Crystal; Space group; Functional; Volume per atom [Å³ per atom]
monoclinic thallium chromium vanadium sulfide TlCr2V3S8; No. 8; DFT-r2SCAN; 18